r2SCAN+rVV10 gives single Sn atom on freestanding pristine monolayer 1H-WSe2 (adsorption configuration, supercell of 81 atoms excluding the adatom) an E_HOMO vs. vacuum level on the side with the atom of -4.50 eV and a lowest unoccupied level relative to vacuum on the atom side of -3.66 eV.

r²SCAN predicts that an O atom (bonded to 3 Ga; 2.69 Å from the defect) at an O vacancy (charge 0; the missing O was bonded to 3 Ga; nearest metals Ga at 1.4 Å, Ga at 1.7 Å, Ga at 2.1 Å, Ga at 3.5 Å and Ga at 3.5 Å) in amorphous In-Ga-Zn-O (In:Ga:Zn = 1:3:2) (remark: not checked against measurements; a learned potential made the glass; with the core hole its sign may differ) has an O 1s XPS binding energy shift (initial-state approximation) referenced to the mean of all O sites in the defect-free film of 0.12 eV and an initial-state ΔBE(O 1s) vs. the same atom without the defect of 0.19 eV.

HISS gives the hydrogen interstitial neighboring nitrogen at the carbon position in 4H-silicon carbide (C_k site, net magnetic moment 0 μB when the charge is +2 and 1 μB when it is +1) (remark: it has rearranged away from the named sites; one charge is never the lowest (negative U); the pair isn't bound at some charges; this method missed its lab check) a charge-state transition level (2+/+) referenced to the VBM of 2.34 eV and a charge-state transition level (2+/+) under the CBM of 1.34 eV.

HSE gives C on Si's site in α-quartz SiO2 [P3221] a lowest thermodynamically stable charge state of -2 e.